First-principles data

Compound & Space group & lab value & Theory & Result \\
\hline
beta-Si3N4 & P63/m & Si3N4 (amorphous): electron mass = 0.5 m_e (film, approximate value) & r2SCAN & electron band mass 0.50 m₀ \\
trigonal SnGeO3 & P-31m, #162 & - & r2SCAN & electron band mass 0.64 m₀ \\
monoclinic Hg2IF3 & Cm, #8 & - & HSE06 & computed smallest direct band-gap energy E_g,dir 1.75 eV \\
rhombohedral yttrium orthoaluminate (YAlO3) & R-3c, #167 & - & r²SCAN+rVV10 & magnetization M 0.00 μ_B/atom \\